compound & space group & method & formation enthalpy [eV per atom] \\
\hline
CaTiNb2O8 & I-4m2 & PBEsol & -2.74 \\